Computed values

Crystal, Symmetry, Case, Functional, Remark, Result
rhombohedral Ca4Pt3, R-3m, "(10-11)-oriented surface, 12.4-Å-thick slab", MACE-MPA-0 (machine-learned potential), -, surface energy per unit area 0.71 J m-2
Ga7Al3, P-1, -, DFT (r2SCAN), doubtful, density of states within about 0.4 eV of the Fermi energy 0.331 states/eV per atom